Calculated properties

In-Ga-Zn oxide (amorphous, 1:1:2 metal atomic ratio), Zn atom (bonded to 5 O; 3.35 Å from the defect) at an O vacancy holding one H (charge +1; as H on metal; the missing O was bonded to 2 Ga and 1 Zn; nearest metals Ga at 1.8 Å, Ga at 2.1 Å, Ga at 3.2 Å, Zn at 3.4 Å and Zn at 3.4 Å) | HSE06 on r2SCAN geometries (remark: such values missed their lab check; a learned potential made the glass; includes a lasting rearrangement of the glass) | ⁶⁷Zn quadrupole coupling constant (C_Q): -22.5 MHz
low-density amorphous InGaZnO₄ (5.53 g/cm³), Zn atom (bonded to 4 O; 3.12 Å from the defect) at interstitial H (charge +1; as a hydroxyl; nearest metals Ga at 2.4 Å, Ga at 2.6 Å, Zn at 2.6 Å, Zn at 2.9 Å and Ga at 3.0 Å) | LAK on r2SCAN geometries (remark: such values missed their lab check; a learned potential made the glass) | ⁶⁷Zn quadrupole coupling constant (C_Q): 35.6 MHz
amorphous In-Ga-Zn oxide (In:Ga:Zn = 5:1:6), Zn atom (bonded to 4 O; to 5 O without the defect; 2.58 Å from the defect) at an O vacancy (charge 0; the missing O was bonded to 1 In and 3 Zn; nearest metals In at 1.5 Å, Zn at 1.8 Å, Zn at 1.9 Å, Zn at 2.6 Å and Zn at 3.0 Å) | LAK on r2SCAN geometries (remark: such values missed their lab check; a learned potential made the glass) | ⁶⁷Zn quadrupole coupling constant (C_Q): 10.9 MHz
In-Ga-Zn oxide (amorphous, 1:3:6 metal atomic ratio), Zn atom (bonded to 4 O; 2.85 Å from the defect) at interstitial H (charge +1; as a hydroxyl; nearest metals Ga at 2.4 Å, In at 2.6 Å, In at 2.6 Å, Zn at 2.7 Å and Zn at 2.9 Å) | HSE06 on r2SCAN geometries (remark: such values missed their lab check; a learned potential made the glass) | ⁶⁷Zn quadrupole coupling constant (C_Q): -21.9 MHz
In-Ga-Zn oxide (amorphous, 1:3:2 metal atomic ratio), Zn atom (bonded to 3 O; to 4 O without the defect; 3.90 Å from the defect) at an O vacancy holding one H (charge +1; as H on metal; the missing O was bonded to 1 In, 1 Ga and 2 Zn; nearest metals Ga at 1.8 Å, Zn at 1.9 Å, In at 2.4 Å, Zn at 2.6 Å and Ga at 3.6 Å) | r2SCAN (remark: such values missed their lab check; a learned potential made the glass) | ⁶⁷Zn quadrupole coupling constant (C_Q): 53.5 MHz | quadrupole asymmetry parameter η: 0.29
amorphous ternary oxide containing indium and zinc in a mole ratio of 1 to 3, Zn atom (bonded to 4 O at 1.91 to 2.06 Å), defect-free, melt-quenched sample 1 | HSE06 on r2SCAN geometries (remark: such values missed their lab check; a learned potential made the glass) | ⁶⁷Zn quadrupole coupling constant (C_Q): -22.6 MHz
amorphous In-Zn oxide (In:Zn = 1:2), Zn atom (bonded to 4 O; 3.98 Å from the defect) (the lower in coupling of 2 such) at interstitial H (charge +1; as a hydroxyl; nearest metals Zn at 2.3 Å, In at 2.6 Å, In at 2.8 Å, In at 2.9 Å and Zn at 3.2 Å) | r2SCAN (remark: such values missed their lab check; a learned potential made the glass; the sign means little, as η is near 1) | ⁶⁷Zn quadrupole coupling constant (C_Q): 21.8 MHz | quadrupole asymmetry parameter η: 0.93
In-Ga-Zn oxide (amorphous, 2:1:2 metal atomic ratio), Zn atom (bonded to 5 O at 1.97 to 2.22 Å), defect-free, melt-quenched sample 3 | r2SCAN (remark: such values missed their lab check; a learned potential made the glass; the sign means little, as η is near 1) | ⁶⁷Zn quadrupole coupling constant (C_Q): -20.3 MHz | quadrupole asymmetry parameter η: 0.96